formula & case & functional & remark & result \\
\hline
amorphous InGaZnO4 quenched at 270 K/ps & O atom (neighbours Ga at 1.86 Å (which has 4 O), Zn at 1.95 Å (4 O), In at 2.09 Å (4 O)), defect-free, quenched sample 2 & HSE06 ΔSCF on r2SCAN geometries & not checked against measurements; a learned potential made the glass & O 1s core-level shift (CLS) from the mean O binding energy in the pristine film 0.59 eV \\
diamond (C) & Mo substitutional, charge +1, 1 unpaired electron & PBEsol (partly with r2SCAN force constants) + T-matrix & not checked against measurements; leaves out scattering by the defect's spin or reorientation; rough, as its electronic state depends on the k-points; sensitive to a small gap between the defect's levels & ν_res for phonon scattering 2.9 THz \\
gas-phase DEA reaction VH2 + e⁻ → VH + H⁻ & - & r2SCAN-D4//ωB97X-D3(BJ) & not checked against measurements & reaction threshold energy from thermochemistry at 0 K 1.72 eV \\
SiO2 on InGaZnO4 (both amorphous) & Si atom (bonded to 4 O at 1.60 to 1.67 Å; 4.2 Å from the defect's centre; 1.1 Å into the amorphous SiO2 from the interface) at an O vacancy with added N (charge +4; spin moment 1 μB; 0.4 Å into the amorphous SiO2 from the interface) in a stack & r2SCAN ΔSCF on HSE06 geometries & atoms' shifts narrowly missed their lab check; one small model of the interface; the mean of any spin-split line; includes a wider rearrangement of the stack; atoms move off their sites; the passivant doesn't stay bonded at the defect; the frozen core made Si's shifts 12% too large in test molecules & Si 2p binding energy shift relative to the average inside the defect-free amorphous SiO2 1.12 eV \\